DFT results

Task: estimate the r2SCAN+rVV10 result for ZrV2Te4 in C2/m.
Answer: mean atomic volume 26.0 Å³ per atom

Q: What does r2SCAN+U give for CuAs2O6 in C2/m?
A: The mean atomic volume is 9.9 Å³ per atom.

Task: estimate the DFT-r2SCAN result for Mg3TeSe2 in Cmc21.
Answer: mean atomic volume 28.6 Å³ per atom

Task: estimate the r2SCAN+rVV10 result for Ta3Mo3N4 in P4mm.
Answer: mean atomic volume 11.5 Å³ per atom